Simulation summary

Formula, Space group, Theory, Remark, Incompressibility [GPa]
tetragonal Mn2Fe2Co3, "I4/mmm, #139", PET-OMat-S (machine-learned potential), -, 171
monoclinic Tl5Cl3Br2, "C2/m, #12", PET-OMat-S (machine-learned potential), -, 14
rhombohedral Cu3VSeS3, "R3m, #160", MACE-MPA-0+D3(BJ) (machine-learned potential), -, 50
triclinic HfSnSe4, "P-1, #2", r2SCAN+D3(BJ), -, 32
tetragonal MnCu3Al4, "P4/mmm, #123", PBEsol, -, 140
tetragonal Cs2InCl5, "I4mm, #107", PET-OMat-S+D3(BJ) (machine-learned potential), -, 11
Ta2TiNb3Mo10, Amm2, PBEsol, -, 242
RbNaCdO2, C2/c, PBEsol, -, 50
tetragonal Ga2SiSe, "I-42d, #122", r2SCAN, -, 65
hexagonal Zr4GeC2As, "P-6m2, #187", PBEsol, -, 162
Cu8GaAl2, P-1, PET-MAD-S 1.6 (machine-learned potential), -, 127
monoclinic ScAgTiSeS3, "C2/m, #12", PET-OMAD-S (machine-learned potential), -, 74
WSO2, P4/mmm, vdW-DF-C09, -, 181
rhombohedral CaCu2Al, "R3m, #160", PBEsol, -, 59
La8GeSe4S3, R-3m, PBEsol, -, 78
monoclinic MnPt2Cu6, "C2/m, #12", SevenNet-0 (machine-learned potential), not the ground state, 118
monoclinic InGaAlTe3, "Cm, #8", SevenNet-l3i5+D3(BJ) (machine-learned potential), -, 20
Na5BrI4, I4/mmm, PBEsol, -, 18
monoclinic As4TeS5, "Cm, #8", PET-OMat-S+D3(BJ) (machine-learned potential), -, 32
tetragonal Ta2Mo, "P4/nmm, #129", SevenNet-l3i5 (machine-learned potential), -, 204
orthorhombic SrLaSi3, "Cmcm, #63", PET-MAD-S 1.6 (machine-learned potential), -, 57
monoclinic ZrTi2SnSe8, "C2/m, #12", rVV10, -, 36
orthorhombic MgZn2HgSTe3, "Amm2, #38", PET-MAD-S 1.6 (machine-learned potential), -, 44
hexagonal Sc2Co3Ga, "P6_3/mmc, #194", r2SCAN, "doubtful: the cells may be in different spin or electronic states, so their differences needn't come from the stated change", 154
monoclinic Al4Se3STe2, "Cm, #8", PBEsol, -, 25
monoclinic Ni6MnFe5, "Cm, #8", SevenNet-0 (machine-learned potential), -, 128
rhombohedral IrAlF6, "R-3, #148", PET-MAD-S 1.6 (machine-learned potential), -, 52
hexagonal Pt2Ni3Cu5, "P-6m2, #187", EAM (force field), -, 144
orthorhombic Sc5Bi, "Cmmm, #65", PBEsol, -, 62
KPdH, Cmcm, MACE-MPA-0 (machine-learned potential), -, 17
cubic Mn3FeAu8Zn4, "Pm-3m, #221", MACE-MPA-0 (machine-learned potential), -, 122
orthorhombic Cd3Se2S, "F222, #22", Stillinger-Weber (force field), -, 56